Computed values

When LiSr8In14SbSe16S16 (Pm) is calculated with HSEsol, the calculated electronic band gap Eg with SOC included is 1.75 eV, the volumetric mass density is 4.67 g/cm³ and the formation energy with respect to competing phases is 34 meV atom⁻¹.

We ran DFT-HSE06 on the lithium silver niobium oxide Li60AgNb11O60 (P2/m, #10) and found that its calculated electronic band gap Eg with SOC included is 2.05 eV.

When Mg11InSe8S4 (P1) is calculated with HSEsol, the calculated electronic band gap Eg with SOC included is 1.24 eV.

When TlLu17Ga18O54 (P3m1) is calculated with DFT-HSE06, the calculated electronic band gap Eg with SOC included is 4.13 eV.